| Formula | Space group | Case | Functional | Remark | CBM depth below vacuum [eV] |
|---|---|---|---|---|---|
| CdPbTe2 | R3m | two-dimensional crystal, 1 layer thick | PBE0@PBE | doubtful | 4.03 |